At the HISS level, the BaZn(11-20) surface in #194 (11.5 Å film) (remark: doubtful: it includes the strain energy of another functional's geometry) shows a surface energy γ of 0.49 J/m2.
At the HSE06 hybrid DFT level, a (001) film of ZrWSi (about 8 Å thick (on the ordered crystal's own axes), with Ta for the outermost Zr) shows a theoretical energy gap of 0.00 eV.
According to r²SCAN+D3(BJ), a neutral vacant Se site (Va_Se) (site 3 of 3) in ordered GaTe0.5Se0.5 in #156 (36-atom cell) has an average outward movement of the atoms coordinating the defect site of -0.280 Å and a maximum host-atom displacement of 0.283 Å.
According to GGA-PBEsol, the (100) surface of MgRuGa in Amm2 (6.3 Å film) has a work function Φ of 4.37 eV.